First-principles data

A neutral N vacancy (VN) (site 7 of 8) in monoclinic SiGe5N8 (space group Pm, #6) (periodic cell with 28 atoms) was studied in GGA-PBE (remark: doubtful), where its net spin moment of the cell equals 0.498 μB and its largest spin moment on one atom equals 0.190 μB.
Fe substituting for Mo (site 3 of 3) in WMo3S8 (space group Pmm2) (1 in 6) was studied in PBE+D3(BJ), where its lattice constant a equals 3.149 Å, its lattice constant b equals 12.03 Å, its lattice constant c equals 5.454 Å, its mean distance from the doped site to its 6 nearest neighbours equals 2.324 Å and its change in volume per atom equals -0.553 %.
Within GGA-PBE, a neutral Lu vacancy (VLu) in rhombohedral Ni2ScLuSb2 (space group R3m, #160) (24-atom supercell, referenced to the pure elements) (remark: doubtful: it includes the strain energy of another functional's geometry) is found to have a defect formation energy of 3.46 eV.
Within r2SCAN+D4, the (11-20) facet of trigonal HgCdSe2 (space group P3m1, #156) (film 8.8 angstroms in thickness) is found to have an ionization energy of 5.92 eV.
Within GGA-PBE, a sheet of Al3GaSe4 (remark: doubtful) is found to have an electron affinity of 3.67 eV.
The (001) facet of orthorhombic Ta3N5 (film 20.7 angstroms in thickness) was studied in GGA-PBE, where its electron affinity equals 3.57 eV.
The (001) facet of C49-TiSi2 (film 5.4 angstroms in thickness) was studied in GGA-PBE (remark: doubtful), where its density of states within about 0.2 eV of the Fermi level equals 0.475 states/eV per atom.
A neutral In vacancy (VIn) in antiperovskite InY3C (35-atom supercell, referenced to the pure elements) was studied in MACE-MPA-0 (machine-learned potential), where its defect formation energy equals 3.15 eV.
Within PET-OMat-S (machine-learned potential), hexagonal W2TaN3 (space group P-6m2, #187) is found to have a bulk modulus of 342 GPa.
A neutral Li interstitial in cubic BaF2 (space group Fm-3m) (24-atom cell, F-rich) was studied in SevenNet-0 (machine-learned potential), where its defect formation energy equals 0.75 eV.
A two-dimensional (2D) nanosheet of monoclinic Sn3SiS8 (space group C2/m, #12) (2L) was studied in rVV10, where its calculated smallest direct gap equals 1.172 eV.
The (11-20) facet of rhombohedral HgCdS2 (space group R3m, #160) (film 8.3 angstroms in thickness) was studied in GGA-PBEsol, where its calculated band gap equals 1.13 eV.
The (001) facet of rock-salt ScN (space group Fm-3m, #225) (film 6.8 angstroms in thickness) was studied in r2SCAN meta-GGA, where its electron affinity equals 3.11 eV.
Within r2SCAN0, the (110) facet of chalcopyrite AlCuSe2 (space group I-42d, #122) (film 6.0 angstroms in thickness) is found to have a calculated band gap of 2.48 eV. In the lab, bulk AlCuSe2 (chalcopyrite, I-42d) shows a band gap of 2.71 eV.
monoclinic PdTiSi2 (space group P2_1/m, #11) was studied in GGA-PBEsol, where its lattice constant a equals 4.873 Å, its lattice constant b equals 3.514 Å, its lattice constant c equals 6.900 Å, its density equals 5.927 g/cm³, its mean distance to the nearest neighbour equals 2.422 Å and its β of the conventional cell equals 93.47 °.
A neutral Sn vacancy (VSn) in rhombohedral Sn2Li5 (space group R-3m, #166) (28-site supercell, μ_Sn at the Sn-rich limit) was studied in MACE-MPA-0 (machine-learned potential), where its defect formation energy equals 1.46 eV.